Calculated properties

Ni5Ge in Cmme / PBEsol+DMFT / largest paramagnetic-state d-shell local moment at long times 0.226 μB / maximum equal-time d-shell moment 1.025 μB / quasiparticle mass enhancement factor m*/mb 1.792
hexagonal Sc₄InSnC₂ (112̄0) in #187, 5.0 Å thick / vdW-DF3-opt2 / E_vac − EF 3.60 eV